Simulation summary

With PBEsol, we obtain for the band of the scissor of SiH2 bonded to I and O (one mode per cell) at the reacting site after the step O-H* + SiH2I2 → O-SiH2I* + HI on α-cristobalite SiO2(101) surface with 4.9 single silanol groups per nm² (lateral cell size 1.6 nm²) (remark: such values missed their lab check in r2SCAN+rVV10; the product may have lower forms) a harmonic frequency of 910 1/cm. With r²SCAN+rVV10, we obtain for the band of the Si-Si stretch of SiH3 bonded to Si (mixed with the motion of the slab's own bonds; Si-Si stretch of SiH2 bonded to two Si; one mode per cell) at the reacting site before the step Si2H5* → SiH* + SiH4(g) (at two bonded surface atoms (Si-Si2H5 and Si-H)) on (110)-oriented silicon with hydrogen surface termination outside the reaction site (lateral cell size 1.3 nm²) (remark: less sure, as it couples to atoms that were held) a harmonic frequency of 410 1/cm. Calculations on the (V(O)–Si(Hf)) defect complex in monoclinic HfO2 (charge +2, at a 3-fold site of O and a 4-fold site of O, C1 symmetry, local vibrational mode: the 2nd highest of 2) with PBEsol at r²SCAN's lattice (remark: its lab check passed, but had no case like this; may lie within the host's longitudinal optical band) yield a harmonic vibrational frequency of 812 1/cm. With r²SCAN+rVV10, we obtain for the band of the bend of CH bonded to two C and Hf (mixed with the C-C stretch of CH bonded to two C and Hf; the highest in wavenumber of 8 such; one mode per cell) at the reacting site after the step O-H* + Hf(MeCp)2Me(OMe) → O-Hf(MeCp)2(OMe)* + CH4 on hydroxyl-terminated α-Al2O3(0001) (15.3 μ-OH/nm²) (lateral cell size 1.4 nm²) (remark: such values missed their lab check in r2SCAN+rVV10; the product may have lower forms) a harmonic frequency of 1443 1/cm. Calculations on the band of the Si-N stretch of NH2 bonded to Hf and Si (mixed with the motion of the slab's own bonds; 4 modes per cell) at the reacting site before the step N-HfCl3* + NH3 → N-HfCl2(NH2)* + HCl (earlier: HfCl4 binds at N-H and loses Cl as HCl) on β-Si3N4(0001) covered with NH2 (6.0 nm⁻²) and NH (6.0 nm⁻²) (lateral cell size 1.5 nm²) with rev-vdW-DF2 (remark: such values missed their lab check in r2SCAN+rVV10) yield an intensity-weighted ⟨ν̃_harm⟩ of 775 1/cm. Calculations on the band of the N-H stretch of weakly hydrogen-bonded NH bonded to three Al (2 modes per cell) at the reacting site before the step N-H* + SiMe3(NMe2) → N-SiMe3* + HNMe2 on AlN(10-10) with NH2 and H coadsorbed one per site on all first-layer Al and N atoms respectively (lateral cell size 0.9 nm²) with rev-vdW-DF2 yield an intensity-weighted ⟨ν̃_harm⟩ of 3175 1/cm. Calculations on the band of the bend of OH bonded to Ge (the higher in wavenumber of 2 such; one mode per cell) at the reacting site after the step O-H* + HfCl4 → O-HfCl3* + HCl on germanium (100)-(2×1) surface with one OH group and one hydrogen atom per dimer and the groups lined up on one side of the row (lateral cell size 1.3 nm²) with r²SCAN+rVV10 (remark: the product may have lower forms) yield a harmonic frequency of 980 1/cm and a harmonic frequency of the deuterated isotopologue (D replacing H) of 723 1/cm. With r²SCAN, we obtain for the point defect H(i) in bixbyite In2O3 (space group Ia-3) (charge +1, C1 symmetry, local vibrational mode: the 3rd highest of 4, a bend or wag of H across its bond to O) a harmonic vibrational frequency of 876 1/cm, a harmonic wavenumber with deuterium substituted for the hydrogen atom of the defect of 641 1/cm and a harmonic wavenumber after ¹⁶O → ¹⁸O isotopic substitution of one oxygen atom 0.99 Å from the defect's hydrogen of 874 1/cm. With r²SCAN, we obtain for the (C(i)–Si(C)) defect complex in 4H-SiC (space group P63mc) (4H polytype, charge 0, C1 symmetry, local vibrational mode: the highest of 3, mainly a stretch of C-C) a harmonic vibrational frequency of 1265 1/cm, a harmonic LVM frequency (defect carbon as ¹³C instead of ¹²C) of 1235 1/cm and a harmonic LVM frequency ω with ¹³C instead of ¹²C at one neighbour 1.48 Å from the defect C atom of 1250 1/cm.